Q: What does SevenNet-0 (machine-learned potential) give for Al substituting for Co (site 2 of 3) in Ti2Co3Sn2 (R3m) (1 in 12)?
A: The substitution energy is 0.9 eV.

Q: What does optPBE-vdW give for substitutional indium on the molybdenum site in cubic Cs$_{2}$MoBr$_{6}$ (cesium molybdenum bromide) (Fm-3m) (1/4 substitution) (remark: doubtful: it includes the strain energy of another functional's geometry)?
A: The substitution energy is -0.6 eV.

Q: What does vdW-DF-C09 give for Ir substituting for Co in MnCo2Al (Fm-3m) (1 in 16) (remark: doubtful: it includes the strain energy of another functional's geometry)?
A: The substitution energy is -0.4 eV.

Task: estimate the hybrid DFT (HSE06) result for substitutional zinc on the copper site in monoclinic intermetallic Sr$_{3}$Cu$_{2}$Ga$_{7}$ (C2/m) (1/6 substitution).
Answer: substitution energy 0.0 eV

Task: estimate the optB88-vdW result for Sb substituting for Zr in rock-salt ZrC (Fm-3m) (1 in 16) (remark: doubtful: it includes the strain energy of another functional's geometry).
Answer: substitution energy 6.6 eV

Task: estimate the DFT (r2SCAN) result for substitutional lead on the barium site in tetragonal Ba$_{2}$MnO$_{4}$ (barium manganese oxide) (I4/mmm) (1/10 substitution) (remark: not the ground state).
Answer: substitution energy 3.8 eV

Q: What does DFT (LDA) give for substitutional silicon on the sulfur site in cubic AsCu$_{3}$S$_{4}$ (P-43m) (1/16 substitution)?
A: The substitution energy is 1.8 eV.

Task: estimate the WC result for substitutional lanthanum on the strontium site in cubic O$_{3}$SrTi (1/8 substitution) (remark: doubtful: it includes the strain energy of another functional's geometry).
Answer: substitution energy -1.1 eV

Task: estimate the r²SCAN+rVV10 result for substitutional ruthenium on the niobium site in 2H-NbS$_{2}$ (P6$_{3}$/mmc) (1/8 substitution) (remark: doubtful: it includes the strain energy of another functional's geometry).
Answer: substitution energy 1.2 eV

Q: What does DFT (r2SCAN) give for substitutional selenium on the nitrogen site in delta-NW (P-6m2) (1/18 substitution)?
A: The substitution energy is 4.2 eV.

Task: estimate the optPBE-vdW result for substitutional cadmium on the palladium site in tetragonal intermetallic Y$_{2}$Pd$_{2}$In (P4/mbm) (1/12 substitution).
Answer: substitution energy 1.4 eV

Task: estimate the DFT (r2SCAN) result for substitutional arsenic on the silicon site (4-fold site) in orthorhombic La$_{2}$TiRh$_{4}$Si$_{3}$ (lanthanum titanium rhodium silicide) (C222) (1/9 substitution).
Answer: substitution energy -0.2 eV

Q: What does OFR2 give for Ir substituting for Rh in RuRhAl2 (Fm-3m) (1 in 8) (remark: doubtful: it includes the strain energy of another functional's geometry)?
A: The substitution energy is 0.1 eV.

Q: What does BLYP give for substitutional iridium on the germanium site in monoclinic Ge$_{2}$N$_{2}$O (Cm) (1/12 substitution) (remark: doubtful: it includes the strain energy of another functional's geometry)?
A: The substitution energy is 3.5 eV.

Task: estimate the r²SCAN+D3(BJ) result for substitutional antimony on the selenium site (site 6 of 7) in trigonal ordered HfSe$_{1.75}$Te$_{0.25}$ (P3m1) (1/21 substitution).
Answer: substitution energy 3.0 eV

Task: estimate the r²SCAN+rVV10 result for substitutional carbon on the oxygen site in rhombohedral Y$_{3}$ScO (yttrium scandium oxide) (R-3m) (1/7 substitution) (remark: doubtful: it includes the strain energy of another functional's geometry).
Answer: substitution energy 5.4 eV

Task: estimate the DFT (r2SCAN) result for Ag substituting for In in LaZnIn (P63mc) (1 in 8).
Answer: substitution energy 1.2 eV

Q: What does PET-OMAD-S (machine-learned potential) give for a boron dopant on a beryllium site (B_Be) in BeAg2SnSe4 (I-42m) (1 in 4)?
A: The substitution energy is 1.8 eV.

Q: What does PET-OMAD-S (machine-learned potential) give for substitutional thallium on the indium site in orthorhombic intermetallic Y$_{5}$InGa$_{2}$ (Fmmm) (1/4 substitution)?
A: The substitution energy is 0.1 eV.

Task: estimate the DFT-PBEsol result for substitutional germanium on the gallium site in tetragonal intermetallic LaRhGa (P4/nmm) (1/8 substitution).
Answer: substitution energy -0.4 eV

Q: What does optB88-vdW give for substitutional indium on the aluminum site in tetragonal La$_{3}$Al$_{2}$O$_{7}$ (lanthanum aluminum oxide) (I4/mmm) (1/8 substitution) (remark: doubtful: it includes the strain energy of another functional's geometry)?
A: The substitution energy is 5.8 eV.

Q: What does DFT-PBEsol give for Si substituting for Al in InGaAlSb3 (Amm2) (1 in 4)?
A: The substitution energy is 0.6 eV.

Task: estimate the rev-vdW-DF2 result for substitutional tantalum on the titanium site in 1T-Te$_{2}$Ti (1/9 substitution).
Answer: substitution energy 1.3 eV

Q: What does r²SCAN+rVV10 give for substitutional niobium on the molybdenum site in monoclinic MoS$_{3}$Se$_{5}$W$_{3}$ (Pm) (1/4 substitution)?
A: The substitution energy is -0.8 eV.